Simulation summary

formula & space group & functional & result \\
\hline
Ba3Ge6O12N2 & #147 & r2SCAN meta-GGA & square root of the c-axis mean-square displacement (MSD) of N at 298 K 0.121 Å; rms vibrational amplitude of nitrogen in a direction perpendicular to c at 298 K 0.078 Å \\
InGa2N3 & #36 & r2SCAN meta-GGA & In a-axis RMS displacement at 298 K 0.064 Å; u_rms(In) along b at 298 K 0.065 Å; square root of the c-axis mean-square displacement (MSD) of In at 298 K 0.069 Å; Ga a-axis RMS displacement at 298 K 0.060 Å; u_rms(Ga) along b at 298 K 0.060 Å; square root of the c-axis mean-square displacement (MSD) of Ga at 298 K 0.062 Å \\
BaSb2F12 & P-1 & r²SCAN+rVV10 & F a-axis RMS displacement at 298 K 0.138 Å; u_rms(F) along b at 298 K 0.135 Å; square root of the c-axis mean-square displacement (MSD) of F at 298 K 0.137 Å \\
Eu2SiO3Cl2 & #87 & r2SCAN meta-GGA & square root of the c-axis mean-square displacement (MSD) of Eu at 298 K 0.119 Å; rms vibrational amplitude of europium in a direction perpendicular to c at 298 K 0.094 Å; square root of the c-axis mean-square displacement (MSD) of Si at 298 K 0.083 Å; rms vibrational amplitude of silicon in a direction perpendicular to c at 298 K 0.073 Å; square root of the c-axis mean-square displacement (MSD) of O at 298 K 0.105 Å; rms vibrational amplitude of oxygen in a direction perpendicular to c at 298 K 0.096 Å \\
Mg3MnSe4 & #31 & r²SCAN+rVV10 & Se a-axis RMS displacement at 298 K 0.117 Å; u_rms(Se) along b at 298 K 0.117 Å; square root of the c-axis mean-square displacement (MSD) of Se at 298 K 0.120 Å \\
Ba2WMoO8 & I-4 & r2SCAN meta-GGA & square root of the c-axis mean-square displacement (MSD) of Ba at 298 K 0.091 Å; rms vibrational amplitude of barium in a direction perpendicular to c at 298 K 0.100 Å; square root of the c-axis mean-square displacement (MSD) of W at 298 K 0.100 Å; rms vibrational amplitude of tungsten in a direction perpendicular to c at 298 K 0.086 Å; square root of the c-axis mean-square displacement (MSD) of Mo at 298 K 0.100 Å; rms vibrational amplitude of molybdenum in a direction perpendicular to c at 298 K 0.087 Å \\
CoIn2GeO6 & #146 & r²SCAN+U & square root of the c-axis mean-square displacement (MSD) of O at 298 K 0.078 Å; rms vibrational amplitude of oxygen in a direction perpendicular to c at 298 K 0.070 Å \\
Mg4ZrN4 & #2 & r2SCAN meta-GGA & Mg a-axis RMS displacement at 298 K 0.081 Å; u_rms(Mg) along b at 298 K 0.082 Å; square root of the c-axis mean-square displacement (MSD) of Mg at 298 K 0.075 Å; Zr a-axis RMS displacement at 298 K 0.060 Å; u_rms(Zr) along b at 298 K 0.060 Å; square root of the c-axis mean-square displacement (MSD) of Zr at 298 K 0.060 Å \\
PrZnSbO & #129 & r2SCAN meta-GGA & square root of the c-axis mean-square displacement (MSD) of Pr at 298 K 0.091 Å; rms vibrational amplitude of praseodymium in a direction perpendicular to c at 298 K 0.080 Å; square root of the c-axis mean-square displacement (MSD) of Zn at 298 K 0.136 Å; rms vibrational amplitude of zinc in a direction perpendicular to c at 298 K 0.121 Å; square root of the c-axis mean-square displacement (MSD) of Sb at 298 K 0.104 Å; rms vibrational amplitude of antimony in a direction perpendicular to c at 298 K 0.108 Å \\
Li3Y(BO3)2 & #14 & r2SCAN meta-GGA & Li a-axis RMS displacement at 298 K 0.108 Å; u_rms(Li) along b at 298 K 0.106 Å; square root of the c-axis mean-square displacement (MSD) of Li at 298 K 0.110 Å; Y a-axis RMS displacement at 298 K 0.068 Å; u_rms(Y) along b at 298 K 0.078 Å; square root of the c-axis mean-square displacement (MSD) of Y at 298 K 0.065 Å \\
Ti3SnO8 & #3 & r2SCAN meta-GGA & O a-axis RMS displacement at 298 K 0.072 Å; u_rms(O) along b at 298 K 0.072 Å; square root of the c-axis mean-square displacement (MSD) of O at 298 K 0.069 Å \\
ZnScAlS4 & #74 & r2SCAN meta-GGA & Zn a-axis RMS displacement at 298 K 0.101 Å; u_rms(Zn) along b at 298 K 0.093 Å; square root of the c-axis mean-square displacement (MSD) of Zn at 298 K 0.096 Å; Sc a-axis RMS displacement at 298 K 0.085 Å; u_rms(Sc) along b at 298 K 0.093 Å; square root of the c-axis mean-square displacement (MSD) of Sc at 298 K 0.093 Å \\
Cu2FeSnS4 & P-42m & r2SCAN meta-GGA & square root of the c-axis mean-square displacement (MSD) of Cu at 298 K 0.126 Å; rms vibrational amplitude of copper in a direction perpendicular to c at 298 K 0.122 Å; square root of the c-axis mean-square displacement (MSD) of Fe at 298 K 0.106 Å; rms vibrational amplitude of iron in a direction perpendicular to c at 298 K 0.098 Å; square root of the c-axis mean-square displacement (MSD) of Sn at 298 K 0.095 Å; rms vibrational amplitude of tin in a direction perpendicular to c at 298 K 0.092 Å \\
MnNbO3 & #2 & r²SCAN+U & Mn a-axis RMS displacement at 298 K 0.080 Å; u_rms(Mn) along b at 298 K 0.082 Å; square root of the c-axis mean-square displacement (MSD) of Mn at 298 K 0.085 Å; Nb a-axis RMS displacement at 298 K 0.059 Å; u_rms(Nb) along b at 298 K 0.062 Å; square root of the c-axis mean-square displacement (MSD) of Nb at 298 K 0.067 Å \\
FeGaTeO6 & #163 & r²SCAN+U & square root of the c-axis mean-square displacement (MSD) of O at 298 K 0.070 Å; rms vibrational amplitude of oxygen in a direction perpendicular to c at 298 K 0.067 Å \\
InCr2VO6 & #146 & r²SCAN+U & square root of the c-axis mean-square displacement (MSD) of O at 298 K 0.071 Å; rms vibrational amplitude of oxygen in a direction perpendicular to c at 298 K 0.067 Å \\